Formula	Space group	System	Method	Remark	Result
three-step thermal ALD of Mo on the Mo(111) surface with sequential MoCl<sub>5</sub>, O<sub>2</sub> and H<sub>2</sub> exposures	-	doses: 10 Pa for 2 s then 100 Pa for 10 s then 100 Pa for 10 s, with 5 s purges	a mean-field microkinetic model on r2SCAN+rVV10//rev-vdW-DF2 (worse than guessing on published processes)	this model missed its lab check; saturation is unsure, as dense layers rebuild the surface; etching; that may be false, as this functional puts deposition too far uphill	net Mo growth per cycle (400 °C) -3.8 atoms/nm²
atomic S adsorbed on bare Ru(0001)	-	coverage 0.99 per nm²	RPBE	-	shortest bond from adsorbate S to surface Ru 2.33 Å
Si	-	rhenium on a lattice site, M<sub>tot</sub> = 1 μ_B at q = 0, M<sub>tot</sub> = 0 μ_B at q = -1	HISS	such values missed their lab check	emission width at 0 K (electron capture at charge 0) 0.12 eV; emission width at 0 K (hole capture at charge -1) 0.12 eV
monoclinic As<sub>2</sub>Se<sub>3</sub>	P2<sub>1</sub>/c	boron incorporated on the selenium sublattice, Wyckoff site 4e with 2 As neighbors at an average distance of 2.41 Å, chemical potentials set to those of the pure elements	rev-vdW-DF2 with HSE06 band edges	a lower state may be missing; not checked against measurements	formation energy with Fermi level in mid gap 1.90 eV; most stable charge with Fermi level in mid gap -1 e
β-Si3N4(0001) with 6.0 NH2 and 6.0 NH per nm²	-	etch step (*N)SiF3 + H2(g) → *NH + SiHF3(g) (H2 breaking the last Si-N back bond; once the site has reacted with 2 HF; the site also has a dative bond), 1.50 nm² cell	transition-state theory on RPBE//r2SCAN+rVV10	r2SCAN+rVV10 missed its lab check on barriers; the reference surface relaxed to a lower form	log10 of the rate of crossing the barrier in s⁻¹ (from the gas at 1 Torr, per free site, 25 °C) -30.7; log10 of the rate of crossing the barrier in s⁻¹ (from the gas at 1 Torr, per free site, 250 °C) -16.1; log10 of the rate of crossing the barrier in s⁻¹ (from the gas at 1 Torr, per free site, 600 °C) -8.3
a-InGaZnO<sub>4</sub>	-	O atom (neighbours Ga at 1.95 Å (which has 5 O), Zn at 2.06 Å (4 O), In at 2.12 Å (5 O), In at 2.29 Å (5 O); 1.58 Å from the defect) at an O vacancy (charge +2; the missing O was bonded to 1 In, 1 Ga and 2 Zn; nearest metals Ga at 2.0 Å, Zn at 2.1 Å, Zn at 2.2 Å, In at 2.4 Å and Ga at 3.5 Å), broadening = 1 eV, energy calibrated to expt. ZnO peak	r2SCAN with half a core hole	such values missed their lab check; a learned potential made the glass	onset of the O K-edge absorption (where the cross-section reaches 0.25 Mb) 531.75 eV; centroid of the O K-edge absorption (over 528 to 548 eV) 538.73 eV; peak energy of the O K-edge absorption (1st of 5 peaks) 533.4 eV; peak energy of the O K-edge absorption (2nd of 5 peaks) 536.1 eV; peak energy of the O K-edge absorption (3rd of 5 peaks) 538.5 eV; peak energy of the O K-edge absorption (4th of 5 peaks) 541.5 eV
tetragonal NbTe<sub>4</sub>	P4/mcc	geometry optimized at the r²SCAN level	HSE06 + Boltzmann transport with a constant mean free path	the same calculation in r2SCAN missed its lab check; without dispersion, so weakly bound layers or chains may lie too far apart; so anisotropic that a polycrystal's value can lie far from the mean	ordinary weak-field Hall coefficient at 295 K (negative if electron-like) (field along a) -8.13 ×10⁻¹⁰ m³/C; ordinary weak-field Hall coefficient at 295 K (negative if electron-like) (field along c) -31.0 ×10⁻¹⁰ m³/C; ordinary weak-field Hall coefficient at 295 K (negative if electron-like) (averaged over directions) -15.7 ×10⁻¹⁰ m³/C
4H-CSi	P6<sub>3</sub>mc	complex formed by hydrogen at an interstitial site and a vacant carbon site, 4H polytype, charge 0, spin 1/2, on the quasi-cubic site of C, about Cs symmetry, nucleus: Si with 4 C at 1.87 to 1.90 Å, 3.02 Å from the atom with the most spin, mean of 2 alike	r2SCAN on HSE06 geometries	-	net spin on the atom (in its Voronoi cell) 0.012 electrons